DFT results

TiZrSi4 (No. 22), -1.2% [100] uniaxial strain by GGA-PBE -> d_max from Ti to its first coordination shell 3.302 angstrom, strain averaged over the two transverse directions 0.196 %
Ti3TaSi4 (No. 47) by GGA-PBEsol -> d_max from Ti to its first coordination shell 2.892 angstrom
TiZr2HfN4 (No. 25), +0.75% [100] uniaxial strain by GGA-PBE -> d_max from Ti to its first coordination shell 2.255 angstrom, strain averaged over the two transverse directions -0.200 %
Al6Ru3Ti (No. 38) by r2SCAN meta-GGA -> d_max from Ti to its first coordination shell 3.114 angstrom
NbIr2TiO8 (No. 65), 12 GPa by r2SCAN meta-GGA -> d_max from Ti to its first coordination shell 1.971 angstrom, volume strain ε_V -4.059 %
TiZrO4 (No. 65), biaxial ε_∥ = +3.6%, (001) plane by DFT-LDA -> d_max from Ti to its first coordination shell 2.010 angstrom, strain component in the direction normal to (001) -2.148 %
TiTaAl6 (Cmmm), -2% biaxial strain in the (001) plane by GGA-PBEsol -> d_max from Ti to its first coordination shell 2.822 angstrom, strain component in the direction normal to (001) 0.524 %
TiWO4 (No. 65), biaxial ε_∥ = +1.5%, (001) plane by GGA-PBEsol -> d_max from Ti to its first coordination shell 2.022 angstrom, strain component in the direction normal to (001) -1.231 %
TiNiGe2Si2 (C2), at 20 GPa by GGA-PBEsol -> d_max from Ti to its first coordination shell 2.639 angstrom, volume strain ε_V -11.32 %
Co12W2TaTi (No. 38), biaxial ε_∥ = +0.75%, (001) plane by GGA-PBEsol -> d_max from Ti to its first coordination shell 2.535 angstrom, strain component in the direction normal to (001) -0.444 %
SnTi2Ba3O9 (No. 38), +1.6% [001] uniaxial strain by GGA-PBE -> d_max from Ti to its first coordination shell 2.234 angstrom, strain averaged over the two transverse directions -0.183 %
MoZrTi2C4 (No. 12), biaxial ε_∥ = -0.5%, (001) plane by r2SCAN meta-GGA -> d_max from Ti to its first coordination shell 2.243 angstrom, strain component in the direction normal to (001) 0.266 %
Ti10Ge5Si (Amm2), +1% biaxial strain in the (100) plane by GGA-PBEsol -> d_max from Ti to its first coordination shell 3.313 angstrom, strain component in the direction normal to (100) -0.377 %
Ti3HfN2 (No. 31), biaxial ε_∥ = +1.2%, (001) plane by r2SCAN meta-GGA -> d_max from Ti to its first coordination shell 2.114 angstrom, strain component in the direction normal to (001) -1.186 %
TiSi (Cmmm), -1.5% biaxial strain in the (001) plane by GGA-PBEsol -> d_max from Ti to its first coordination shell 2.789 angstrom, strain component in the direction normal to (001) 1.178 %
orthorhombic Ti2La2O7 (No. 36) by r2SCAN meta-GGA -> d_max from Ti to its first coordination shell 2.271 angstrom